{"compound": "tetragonal UNi₂Ge₂", "space_group": "I4/mmm, #139", "system": "+3% (100) biaxial strain, out-of-plane dimension fixed", "method": "PBEsol", "net moment [μB per atom]": 0.00}
{"compound": "BaSr3O3", "space_group": "Imm2", "system": "+1% biaxial strain in the (001) plane, other dimensions held", "method": "MACE-MPA-0 (machine-learned potential)", "energy relative to the unstrained cell [meV/atom]": 1.163, "mean in-plane stress, positive in tension [GPa]": 0.630}